PET-MAD-S 1.6 (machine-learned potential) run on Y6ScInN8 (space group P2/m) finished: bulk modulus B = 156 GPa
r²SCANh run on ScGaB2N4 (space group P-42m), +1.6% uniaxial strain along [110] finished: theoretical smallest valence-to-conduction band gap at the same k-point = 3.713 eV
PET-OMat-S (machine-learned potential) run on ZrNb4CrN6 (space group P3m1) finished: G_VRH = 95.07 GPa, modulus of elasticity (Hill average) = 254.3 GPa, stiffness matrix element C11 = 373.4 GPa, stiffness matrix element C12 = 206.9 GPa, stiffness matrix element C13 = 206.4 GPa, stiffness matrix element C33 = 360.8 GPa
GGA-PBE run on Y4Cr6Pt7 (space group R-3m) finished: average volume per atom = 18.1 A^3/atom